- a-GaZnO (Ga:Zn = 1:5), Zn atom (bonded to 3 O at 1.82 to 1.93 Å), melt-quench model no. 2, without defects: r²SCAN with semicore states (remark: such values missed their lab check; a learned potential made the glass) ⁶⁷Zn quadrupolar coupling constant C_Q 55.6 MHz
- amorphous In-Ga-Zn oxide (In:Ga:Zn = 1:1:2), O atom (bonded to 2 In and 2 Zn; 3.36 Å from the defect) at an O vacancy (charge +2; the missing O was bonded to 1 Ga and 2 Zn; nearest metals Zn at 2.4 Å, Zn at 2.5 Å, Ga at 3.0 Å, Zn at 3.6 Å and Zn at 3.6 Å): HSE06 on r²SCAN geometries (remark: such values missed their lab check; a learned potential made the glass) C_Q (e²qQ/h) of ¹⁷O 2.20 MHz
- GaN, vacancy–H defect pair (V(N)–H(i)), net magnetization 0 μB (q = +2), 1 μB (q = +1): r2SCAN meta-GGA (remark: one charge is never the lowest (negative U); this method missed its lab check) (2+/1+) defect level above the top of the valence band 1.87 eV, (2+/1+) defect level below the bottom of the conduction band 0.49 eV
- Ni2Ge (space group P6_3/mmc), r2SCAN lattice parameters and atomic positions: HSE06 + Boltzmann transport with a constant relaxation time (remark: the same calculation in r2SCAN missed its lab check on Hall coefficients for a constant mean free path; the lattice has imaginary phonons at 295 K in one or more functionals) initial slope dρ_H/dB of the ordinary Hall resistivity for B ∥ a at 295 K (negative if electron-like) 0.470 ×10⁻¹⁰ m³/C, ordinary weak-field Hall coefficient at 295 K with the field along the c axis (negative for electron-like carriers) 1.73 ×10⁻¹⁰ m³/C, direction-averaged ordinary low-field Hall coefficient RH at 295 K (negative for electrons) 0.889 ×10⁻¹⁰ m³/C
- bare W(110), Mo(CO)6 adsorbed on a full inhibitor layer of pyrrole (bound by pyrrole → C4H4N* + ½ H2; 4.7 per nm²), less one molecule per cell,, 1.48 nm² cell: r²SCAN+rVV10 closest approach of the molecule's O to any surface W atom 2.19 angstrom, z-position of the precursor Mo relative to the top heavy atom of the undisturbed layer 0.8 angstrom, net Bader charge on the adsorbed molecule -0.29 e
- substitutional fluorine impurity (F_O) in amorphous InGaZnO4, O site with d(O–Zn) = 1.97 Å and d(O–In) = 2.06, 2.20, 2.21 Å in the defect-free cell: DD-PBE0 (remark: a learned potential made the glass; not checked against measurements; one site in one model) energy change on filling the oxygen vacancy from ½F2 (charge 0 before and +1 after, Fermi level at the conduction band edge, negative if favourable) -3.14 eV, energy change on filling the oxygen vacancy from ½F2 (charge +2 before and +1 after, Fermi level at the conduction band edge, negative if favourable) -4.47 eV
- c-[C(C)CCHCHCHCH]* + O* → c-[C(C)CCCHCHCH]* + OH* on Ru(10-15): optB88-vdW//rev-vdW-DF2 (remark: the same calculation in rev-vdW-DF2 missed its lab check) reaction barrier referenced to the separately adsorbed reactants 1.80 eV
- SiClF(ads) on CoSi2(111) with Si termination: rev-vdW-DF2 (remark: this method missed its lab check) reaction energy of formation from gaseous HF, SiH4, HCl and H2 -2.76 eV
- monoclinic ZrO2 (space group P2_1/c), Si–Ti defect pair (Si(Zr)–Ti(Zr)), charge 0, C1 symmetry, local vibrational mode: the 3rd highest of 3: r2SCAN meta-GGA (remark: its lab check passed, but had no case like this; the structure may be metastable in r2SCAN; may lie within the host's longitudinal optical band) ω_harm 848 cm⁻¹, ω_harm (defect ²⁸Si → ³⁰Si) 840 cm⁻¹, ¹⁸O-labelled mode wavenumber in the harmonic approximation (label replacing one ¹⁶O at 1.66 Å from the Si of the defect) 823 cm⁻¹
- amorphous mixed oxide of indium, gallium and zinc in the atomic proportions 10:1:1, In atom (bonded to 6 O; 3.12 Å from the defect) at interstitial H (charge -1; as a hydroxyl; nearest metals In at 2.6 Å, Ga at 2.6 Å, Ga at 2.8 Å, In at 2.8 Å and In at 3.1 Å): HSE06 on r²SCAN geometries (remark: such values missed their lab check, which had only other elements; a learned potential made the glass; it may ionize in a larger cell; metals trap two of the electrons, and in HSE06 such forms are almost never as stable as charge +1; includes a lasting rearrangement of the glass) indium-115 quadrupolar coupling C_Q 139 MHz
- reaction IrH(PF3)4(g) + 9/2 H2O2(g) → Ir(s) + 4 POF3(g) + 5 H2O(g): r²SCAN+rVV10//rev-vdW-DF2 (remark: this method missed its lab check, putting depositions too far uphill) reaction energy from total electronic energies -15.87 eV, ΔrG at 200 °C, pi = 1 bar for every gas -18.11 eV, ΔrG at 300 °C, pi = 1 bar for every gas -18.55 eV, ΔrG at 400 °C, pi = 1 bar for every gas -18.98 eV
- reactant complex of the gas-phase reaction MoO2Br2 + B(OH)(OSiH3)2 → MoO2(OB(OSiH3)2)Br + HBr, singlet; second reactant: a molecular model of boron's hydroxyl; surface modeled: silica: ωB97X-D3(BJ) H–Br distance (bond formed in the reaction) 2.72 angstrom, MBO of the H–Br bond that forms in the reaction 0.00
- aqueous-phase oxidation of GeF3-SiH3 (a cluster representing SiGe) at the Ge-Si bond by the HO2⁻ ion, 3 additional explicit water molecules, 1 M etchant, stepwise oxidation: r²SCAN-D4/SMD//B3LYP-D4 (remark: this method missed its lab check; the change with temperature is unreliable; ωB97M-V's barriers for Ge and SiGe are far above those from measured etch rates) log10 of the reaction rate per bond in 1/s from the Eyring equation at 80 °C with 1 M etchant 8.4
- a Si dangling bond (backed by two Si and one O) near the interface of HfSiO4 on Si(001), 0.6 Å into the Si from interface 2, the lower (001) face of Si against HfSiO4, total charge 0, reaction: Si• + HF → Si-F + H: r²SCAN+rVV10 (remark: one path at one site in one model; the released atom ends up bonded, not free; not checked against measurements) ΔE_rxn -0.68 eV
- θ-TaN (space group P-6m2): r²SCAN (VASP) (remark: not checked against measurements) ballistic conductance per unit area across the (0001) plane 0.0200 ×10¹⁵ S/m², ballistic conductance per unit area across the (10-10) plane 0.0294 ×10¹⁵ S/m², ballistic conductance per unit area across the (11-20) plane 0.0302 ×10¹⁵ S/m², ballistic conductance per unit area across the (10-11) plane 0.0260 ×10¹⁵ S/m², ballistic conductance per area, mean over all planes 0.0268 ×10¹⁵ S/m²
- the second intermediate in the aqueous cleavage of the Si-N bond of Si(OH)3-NH2 (a cluster model of silicon nitride) by water (helped by NH4⁺), 3 further explicit waters, etchant at 1 mol/L, associative path; at this point: adduct: B3LYP-D4/C-PCM internuclear distance of the scissile Si–N bond to the leaving group 1.982 angstrom
- gas-phase reaction TiCl3(NHiPr) → TiCl3(NH2) + propene: r²SCAN-D4//PBE0-D3(BJ) (remark: not checked against measurements) ΔH^‡(298 K), single step 253.1 kJ mol⁻¹
- unsupported 8-cation-layer HfO2 (-101) slab cleaved from the monoclinic P21/c phase, 5 H2O adsorbed on each surface per 35 Å² cell: r²SCAN+rVV10 (remark: not checked against measurements; some molecules are loosely bound and turn easily; sensitive to the arrangement of H) mean bond length in cation plane 7 from the higher-E_vac surface 2.127 angstrom, mean bond length in cation plane 8 from the higher-E_vac surface 2.130 angstrom
- the gas-phase reaction Sn(tBu)(NMe2)3 → SnH(tBu)(NMe2)2 + MeN=CH2: transition-state theory on r²SCAN-D4//PBE0-D3(BJ) (remark: not checked against measurements) log10(k∞/s⁻¹) at 200 °C -9.9, log10(k∞/s⁻¹) at 300 °C -5.8, log10(k∞/s⁻¹) at 400 °C -2.9
- clean TiN(100), reaction [C6H13S]* + MoCl5 → Cl* + [C6H13S]MoCl4 at a full inhibitor layer of hexanethiol (bound by HexSH → C6H13S* + ½ H2; 5.6 per nm²), less one molecule per cell,, supercell area 1.78 nm², p_gas = 10 Pa: transition-state theory on optB88-vdW//r²SCAN+rVV10 (remark: not checked against measurements; from a constrained structure, not a true saddle; the adsorbed precursor is ionized, so this holds only at about one per cell; the products lie above the transition state; with estimated vibrations) decadic logarithm of the rate coefficient in s⁻¹ for reaction out of the adsorbed state at 400 °C 4.9
- Ge(GeH3)2(SiH3)-H + OH⁻ (aqueous Ge-H cleavage, SiGe cluster model), direct mechanism with no adduct intermediate, 3 additional explicit waters, etchant concentration 1 mol/L: ωB97M-V/SMD//B3LYP-D4 (remark: this method missed its lab check) ΔGRC relative to isolated reactants (T = 25 °C) 32.0 kJ mol⁻¹, free energy at 25 °C of the bond-cleaved intermediate with a new group on the centre, relative to the isolated reactants 120.1 kJ mol⁻¹, relative free energy of the second transition structure (H transfer) at 25 °C, with the sum of the isolated reactants set to zero 124.3 kJ mol⁻¹, Gibbs energy ΔG of the post-reactive complex relative to the reactants at infinite separation (25 °C) 26.4 kJ mol⁻¹
- the reaction MoOI* → MoO* + I* on Mo/Si-terminated tetragonal MoSi2(110): harmonic transition-state theory on rev-vdW-DF2 (remark: this method missed its lab check on barriers; the saddle has no imaginary mode on a rigid slab) log10 kf(200 °C) in s⁻¹ -3.1, log10 kf(300 °C) in s⁻¹ -0.4, log10 kf(400 °C) in s⁻¹ 1.5, log₁₀(k_−1/s⁻¹), reverse step, per site with θ = 1 for each reacting adsorbate, T = 300 °C 9.6
- gas-phase reaction GaH2(OiPr) → GaH + iPrOH: ωB97M-V//PBE0-D3(BJ) (remark: not checked against measurements) enthalpy of reaction at 298 K 122.2 kJ mol⁻¹, ΔGr at 298 K and 1 bar 79 kJ mol⁻¹, ΔGr at 500 K and 1 bar 49 kJ mol⁻¹, ΔGr at 700 K and 1 bar 19 kJ mol⁻¹
- Si0.5Ge0.5(100) 2×1 with a single Cl bonded to each dimer atom, etch step (*Si)SiCl3 + Cl(g) → *Si• + SiCl4(g) (Cl• breaking the last Si-Si back bond; once the site has reacted with 2 Cl2), cell area 1.22 nm²: HSE06-D3(BJ)//r²SCAN+rVV10 (remark: not checked against measurements; includes the strain of a crowded layer; one random arrangement of the alloy; without the halogen atom's spin-orbit coupling) energy of adsorption before the reaction step (negative if bound) -0.31 eV